Calculated properties

Q: What does rev-vdW-DF2//r²SCAN+rVV10 give for the reaction O-Mn(iPr-amd)* + NH3 → O-Mn(NH2)* + HiPr-amd (co-reactant's ligand exchange; following O-H* + Mn(iPr-amd)2 → O-Mn(iPr-amd)* + HiPr-amd; the grafted Mn is bonded to one O and one OH of the surface; iPr-amd = N,N'-diisopropylacetamidinato) on hydroxylated α-cristobalite SiO2(101) with 4.9 single silanols per nm² (1.63 nm² cell) (remark: not checked against measurements; includes a rearrangement after desorption; other bonds change too)?
A: The desorption energy of the gaseous product is -0.09 eV.

Task: estimate the RPBE//r²SCAN+rVV10 result for the etch step *W + *OH + HCl(g) → *W-Cl + H2O(g) (HCl turning OH into H2O; once the site has reacted with 1 HCl) on clean (001) facet of m-WO3 (1.08 nm² cell) (remark: not checked against measurements; a better way to the gas may need less).
Answer: product desorption energy 1.60 eV

Q: What does rev-vdW-DF2//r²SCAN+rVV10 give for the reaction N-H* + Ta(NtBu)(NEtMe)3 → N-Ta(NtBu)(NEtMe)2* + HNEtMe (first ligand exchange) on θ-TaN(0001), with a full layer of NH in the places of the next N (0.89 nm² cell) (remark: not checked against measurements; includes a rearrangement after desorption; its electronic state is in doubt)?
A: The desorption energy of the gaseous product is -0.13 eV.

Q: What does rev-vdW-DF2//r²SCAN+rVV10 give for the etch step (*N)3SiF + HF(g) + NH3(g) → (*N)2SiF2 + *NH + NH3(g) (HF breaking the Si-N back bond, with NH3 as the proton's relay) on β-Si3N4(10-10) with surface group densities of 4.5 nm⁻² for NH2 and 4.5 nm⁻² for NH (1.32 nm² cell) (remark: not checked against measurements; a better way to the gas may need less)?
A: The desorption energy of the gas-phase product is 0.43 eV.

Q: What does RPBE//r²SCAN+rVV10 give for the etch step *GaF + *NH + HF(g) + HF(g) → *GaF-F + *NH-H + HF(g) (HF splitting its H-F bond over GaF and NH, with a second HF as the proton's relay) on GaN(10-10), with one F on each top Ga and one H on each top N (0.99 nm² cell) (remark: not checked against measurements; a better way to the gas may need less)?
A: The desorption energy of the gas-phase product is 0.10 eV.

Task: estimate the r²SCAN+rVV10 result for the etch step *SH + *SH → *S + H2S(g) (H2S forming from SH and a neighbouring SH; once the site has reacted with 2 HF) on clean ZnS(110) in the B3 (zinc-blende) structure (1.22 nm² cell) (remark: not checked against measurements).
Answer: product desorption energy 0.75 eV

Q: What does rev-vdW-DF2//r²SCAN+rVV10 give for the ligand transfer F* + CH3COOH → CH3COO* + HF, which hands CH3COO to a top Hf atom (originally bonded to 5 F and 3 O) on surface-fluorinated monoclinic HfO2(-111) (F coverage: 18.3 atoms/nm²) (1.31 nm² cell) (remark: not checked against measurements; includes a rearrangement after desorption; other bonds change too; the ligand ends on another atom; the starting site has a lower form; the surface is metastable, as it has a lower form)?
A: The product desorption energy is -0.13 eV.

Task: estimate the r²SCAN+rVV10 result for the etch step *OH + *OH → *O + H2O(g) (H2O forming from OH and a neighbouring OH; once the site has reacted with 2 HBr) on clean (001) facet of m-ZrO2 (1.07 nm² cell) (remark: not checked against measurements; the product is barely a minimum; the surface is metastable, as it has a lower form).
Answer: product desorption energy 1.29 eV